Formula; Space group; Case; Method; Result; experiment
Nb₄VRh₅; P4/mmm; +0.75% biaxial strain in the (001) plane; r²SCAN; "a-axis length 2.852 Å; cell parameter along the c axis 18.84 Å; crystal density 10.15 g/cm^3; mean nearest-neighbor separation 2.728 Å; shortest center-to-vertex distance in the V coordination polyhedron 2.595 Å; longest V–X distance (X = first-shell neighbor) 2.852 Å"; -
Au2InBi2; P21/m; -0.8% biaxial strain in the (100) plane; PBEsol; "a-axis length 5.858 Å; lattice constant b 4.479 Å; cell parameter along the c axis 9.725 Å; crystal density 12.06 g/cm^3; mean nearest-neighbor separation 2.812 Å; shortest center-to-vertex distance in the Au coordination polyhedron 2.762 Å"; -
Ba₂TiSnS₆; P4mm; -0.8% biaxial strain in the (001) plane; r²SCAN; "a-axis length 6.660 Å; cell parameter along the c axis 5.819 Å; crystal density 4.076 g/cm^3; mean nearest-neighbor separation 2.517 Å; shortest center-to-vertex distance in the Ti coordination polyhedron 2.200 Å; longest Ti–X distance (X = first-shell neighbor) 2.416 Å"; -
FePt₃; I4/mmm; -1.5% biaxial strain in the (001) plane; PBEsol; "a-axis length 3.798 Å; cell parameter along the c axis 7.843 Å; crystal density 18.82 g/cm^3; mean nearest-neighbor separation 2.686 Å; shortest center-to-vertex distance in the Pt coordination polyhedron 2.686 Å; longest Pt–X distance (X = first-shell neighbor) 2.730 Å"; unstrained FePt3 (isoferroplatinum, Pm-3m): density = 18.41 g/cm³ (calculated from X-ray cell)